CdGeN2 (No. 122) by r2SCAN -> field gradient Vzz (N) 3.34 ×10²¹ V/m², field gradient's asymmetry (N) 0.98, quadrupole coupling size (N) 1.65 MHz, highest NQR line (N) 1.65 MHz
LaRb3P2S8 (No. 4) by r2SCAN+rVV10 -> field gradient Vzz (La) -8.70 ×10²¹ V/m², field gradient's asymmetry (La) 0.78, quadrupole coupling size (La) 43.3 MHz, highest NQR line (La) 8.68 MHz
C15H11NO4 (No. 2) by r2SCAN+rVV10 -> field gradient Vzz (N) -8.47 ×10²¹ V/m², field gradient's asymmetry (N) 0.09, quadrupole coupling size (N) 4.19 MHz, highest NQR line (N) 3.23 MHz
La2Ni4Ge3Sb (P4mm) by r2SCAN -> field gradient Vzz (Sb) 18.2 ×10²¹ V/m², field gradient's asymmetry (Sb) 0.00, quadrupole coupling size (Sb) 239 MHz, highest NQR line (Sb) 71.8 MHz
MnSbSe2 (No. 11) by r2SCAN+rVV10 -> field gradient Vzz (Mn) 1.42 ×10²¹ V/m², field gradient's asymmetry (Mn) 0.92, quadrupole coupling size (Mn) 11.3 MHz, highest NQR line (Mn) 3.04 MHz, field gradient Vzz (Sb) 26.0 ×10²¹ V/m², field gradient's asymmetry (Sb) 0.30
LaPd4In2Ga (R-3m) by r2SCAN -> field gradient Vzz (La) -4.19 ×10²¹ V/m², field gradient's asymmetry (La) 0.00, quadrupole coupling size (La) 20.9 MHz, highest NQR line (La) 4.48 MHz, field gradient Vzz (In) 8.09 ×10²¹ V/m², field gradient's asymmetry (In) 0.00
C6H4BClF3NO2 (No. 15) by r2SCAN+rVV10 -> field gradient Vzz (B) 3.00 ×10²¹ V/m², field gradient's asymmetry (B) 0.08, quadrupole coupling size (B) 2.94 MHz, highest NQR line (B) 1.47 MHz, field gradient Vzz (N) -8.26 ×10²¹ V/m², field gradient's asymmetry (N) 0.09
KPaBr5 (C2/c) by r2SCAN+rVV10 -> field gradient Vzz (K) -0.93 ×10²¹ V/m², field gradient's asymmetry (K) 0.38, quadrupole coupling size (K) 1.35 MHz, highest NQR line (K) 0.691 MHz
Sr3ZnIn3 (C2/m) by r2SCAN -> field gradient Vzz (Zn) 3.96 ×10²¹ V/m², field gradient's asymmetry (Zn) 0.05, quadrupole coupling size (Zn) 11.7 MHz, highest NQR line (Zn) 3.50 MHz
AlCuNi2 (No. 139) by r2SCAN -> field gradient Vzz (Ni) 2.51 ×10²¹ V/m², field gradient's asymmetry (Ni) 0.00, quadrupole coupling size (Ni) 9.82 MHz, highest NQR line (Ni) 4.91 MHz, field gradient Vzz (Cu) -1.68 ×10²¹ V/m², field gradient's asymmetry (Cu) 0.00
Rh3VMg2 (No. 65) by r2SCAN -> field gradient Vzz (V) 0.93 ×10²¹ V/m², field gradient's asymmetry (V) 0.18, quadrupole coupling size (V) 1.16 MHz, highest NQR line (V) 0.249 MHz
RbK3Zn2Pb2 (Pm) by r2SCAN -> field gradient Vzz (Rb) -2.38 ×10²¹ V/m², field gradient's asymmetry (Rb) 0.31, quadrupole coupling size (Rb) 7.70 MHz, highest NQR line (Rb) 3.91 MHz, field gradient Vzz (Zn) -11.7 ×10²¹ V/m², field gradient's asymmetry (Zn) 0.30
GaAu5Ag4 (No. 2) by r2SCAN -> field gradient Vzz (Ga) 1.58 ×10²¹ V/m², field gradient's asymmetry (Ga) 0.47, quadrupole coupling size (Ga) 6.51 MHz, highest NQR line (Ga) 3.38 MHz
PtFrIO6 (No. 149) by r2SCAN -> field gradient Vzz (O) -15.0 ×10²¹ V/m², field gradient's asymmetry (O) 0.73, quadrupole coupling size (O) 9.29 MHz, highest NQR line (O) 2.57 MHz
HfCu2KBr8 (No. 2) by r2SCAN+U+rVV10 -> field gradient Vzz (K) -1.62 ×10²¹ V/m², field gradient's asymmetry (K) 0.36, quadrupole coupling size (K) 2.36 MHz, highest NQR line (K) 1.20 MHz, field gradient Vzz (Cu) -6.04 ×10²¹ V/m², field gradient's asymmetry (Cu) 0.65
HgPbRb2I6 (No. 1) by r2SCAN+rVV10 -> field gradient Vzz (Pb) 23.4 ×10²¹ V/m², field gradient's asymmetry (Pb) 0.57
Al6V2Hf3 (No. 59) by r2SCAN -> field gradient Vzz (V) 5.19 ×10²¹ V/m², field gradient's asymmetry (V) 0.72, quadrupole coupling size (V) 6.52 MHz, highest NQR line (V) 1.32 MHz
Bi3AgBa2 (No. 25) by r2SCAN+rVV10 -> field gradient Vzz (Ag) 10.4 ×10²¹ V/m², field gradient's asymmetry (Ag) 0.75
FeCo9O20 (No. 2) by r2SCAN+U+rVV10 -> field gradient Vzz (Fe) 4.86 ×10²¹ V/m², field gradient's asymmetry (Fe) 0.38
NpPtSrO6 (No. 163) by r2SCAN -> field gradient Vzz (Sr) -6.55 ×10²¹ V/m², field gradient's asymmetry (Sr) 0.00, quadrupole coupling size (Sr) 48.3 MHz, highest NQR line (Sr) 8.05 MHz, field gradient Vzz (O) 10.8 ×10²¹ V/m², field gradient's asymmetry (O) 0.42
C8H8ClNO (No. 9) by r2SCAN+rVV10 -> field gradient Vzz (O) -14.7 ×10²¹ V/m², field gradient's asymmetry (O) 0.30, quadrupole coupling size (O) 9.09 MHz, highest NQR line (O) 2.68 MHz, field gradient Vzz (N) -6.38 ×10²¹ V/m², field gradient's asymmetry (N) 0.53
Zn2Cu3Y2 (No. 12) by r2SCAN -> field gradient Vzz (Y) -2.47 ×10²¹ V/m², field gradient's asymmetry (Y) 0.13, field gradient Vzz (Zn) 1.95 ×10²¹ V/m², field gradient's asymmetry (Zn) 0.02, quadrupole coupling size (Zn) 5.74 MHz, highest NQR line (Zn) 1.72 MHz
SrSb5 (No. 12) by r2SCAN+rVV10 -> field gradient Vzz (Sr) -6.15 ×10²¹ V/m², field gradient's asymmetry (Sr) 0.51, quadrupole coupling size (Sr) 45.4 MHz, highest NQR line (Sr) 7.40 MHz
Ag2Sr8N (No. 12) by r2SCAN+rVV10 -> field gradient Vzz (Ag) 5.74 ×10²¹ V/m², field gradient's asymmetry (Ag) 0.27, field gradient Vzz (N) 2.06 ×10²¹ V/m², field gradient's asymmetry (N) 0.07, quadrupole coupling size (N) 1.02 MHz, highest NQR line (N) 0.782 MHz
VBaOF4 (No. 43) by r2SCAN+U -> field gradient Vzz (Ba) 5.05 ×10²¹ V/m², field gradient's asymmetry (Ba) 0.54, quadrupole coupling size (Ba) 28.8 MHz, highest NQR line (Ba) 15.1 MHz, field gradient Vzz (V) 5.64 ×10²¹ V/m², field gradient's asymmetry (V) 0.47
RuCa2Si2 (No. 12) by r2SCAN -> field gradient Vzz (Ru) -3.19 ×10²¹ V/m², field gradient's asymmetry (Ru) 0.13, quadrupole coupling size (Ru) 35.5 MHz, highest NQR line (Ru) 10.6 MHz
Y2RuAg (P4/mmm) by r2SCAN -> field gradient Vzz (Y) 4.06 ×10²¹ V/m², field gradient's asymmetry (Y) 0.66, field gradient Vzz (Ru) -6.59 ×10²¹ V/m², field gradient's asymmetry (Ru) 0.00, quadrupole coupling size (Ru) 73.3 MHz, highest NQR line (Ru) 22.0 MHz
RhPSe (No. 61) by r2SCAN -> field gradient Vzz (Rh) 2.47 ×10²¹ V/m², field gradient's asymmetry (Rh) 0.60, field gradient Vzz (P) 9.29 ×10²¹ V/m², field gradient's asymmetry (P) 0.07, field gradient Vzz (Se) 17.6 ×10²¹ V/m², field gradient's asymmetry (Se) 0.19
RbGdP2S6 (P-1) by r2SCAN+rVV10 -> field gradient Vzz (Rb) 1.86 ×10²¹ V/m², field gradient's asymmetry (Rb) 0.86, quadrupole coupling size (Rb) 6.02 MHz, highest NQR line (Rb) 3.36 MHz, field gradient Vzz (Gd) 9.36 ×10²¹ V/m², field gradient's asymmetry (Gd) 0.51
C10H6Cl4CuF2N2 (No. 2) by r2SCAN+rVV10 -> field gradient Vzz (Cu) -11.8 ×10²¹ V/m², field gradient's asymmetry (Cu) 0.14, quadrupole coupling size (Cu) 62.8 MHz, highest NQR line (Cu) 31.5 MHz
Pt3CaO4 (No. 223) by r2SCAN -> field gradient Vzz (Ca) 0.00 ×10²¹ V/m², field gradient Vzz (O) -13.8 ×10²¹ V/m², field gradient's asymmetry (O) 0.00, quadrupole coupling size (O) 8.57 MHz, highest NQR line (O) 2.57 MHz
ReRa2KO6 (No. 14) by r2SCAN -> field gradient Vzz (Re) 1.70 ×10²¹ V/m², field gradient's asymmetry (Re) 0.76, quadrupole coupling size (Re) 79.9 MHz, highest NQR line (Re) 22.0 MHz